DFT results

With r²SCAN, we obtain for the (011) surface plane of GeH2K3NO3 in P-1, #2 (H-terminated, with K beneath) a surface energy of 0.30 J/m².